Calculated properties

compound; symmetry; system; method; result
yttrium cobalt boride YCo2B2; I4/mmm; neutral vacancy on the boron sublattice (V_B), B-rich chemical potentials; DFT (r2SCAN); "formation energy before relaxation 2.77 eV; variation of the total magnetic moment 0.0 μ_B"
BaSn(PO4)2; C2/m; F on O's site, site 4i at 0.31 0 0.88; hybrid DFT (HSE06); "ε(+/-) − Ev 4.44 eV; Ec − ε(+/-) 1.50 eV"
β-silicon nitride; P6_3/m; interstitial lithium (Li_i) diffusion, q = +1; DFT (r2SCAN); Em along [0 0 1] 0.03 eV
BaTe2O6; Cmcm; nitrogen-on-oxygen substitution (N_O), multiplicity 4, Wyckoff letter c, fractional position 0, 0.95, 0.25; r2SCAN with HSE06 band edges; PL band width W(300 K) for electron capture by the 0 state 0.64 eV